{"formula": "rhombohedral WS2", "case": "2D slab, 1 layer thick", "xc": "revTPSS", "remark": "doubtful", "hole effective mass (harmonic mean over directions) [mₑ]": 0.400}
{"formula": "monoclinic InAl2GaAs2Sb2", "sg": "Pm", "xc": "mBJ", "hole effective mass (harmonic mean over directions) [mₑ]": 0.225}
{"formula": "tetragonal KLaTi2O6", "sg": "I-42m", "xc": "MS2", "remark": "doubtful", "hole effective mass (harmonic mean over directions) [mₑ]": 1.245}
{"formula": "3R-MoSe2", "sg": "R3m", "case": "sheet, 1 layer", "xc": "rVV10", "hole effective mass (harmonic mean over directions) [mₑ]": 0.667}
{"formula": "AlGa2Nb3N8", "sg": "Pm", "xc": "DFT (LDA)", "hole effective mass (harmonic mean over directions) [mₑ]": 1.222, "ΔH_mix relative to Ga3Nb3N8 (P-6) and Al3Nb3N8 (P-6) [meV per atom]": -0.070}
{"formula": "orthorhombic BN", "sg": "Fmm2", "case": "2D slab, 3-layer-thick film", "xc": "GLLB-SC", "hole effective mass (harmonic mean over directions) [mₑ]": 0.869}
{"formula": "trigonal ZrSSe", "sg": "P3m1", "xc": "r²SCAN+D3(BJ)", "hole effective mass (harmonic mean over directions) [mₑ]": 0.402}
{"formula": "monoclinic SnGeBi4Te8", "sg": "C2/m", "xc": "vdW-DF-C09", "hole effective mass (harmonic mean over directions) [mₑ]": 0.099}